First-principles data

When gaseous SnMe2(OMe) (name: methoxodimethyltin) is calculated with ωB97X-D3(BJ), the sum of Hirshfeld atomic spin populations over the methoxo ligand is 0.09.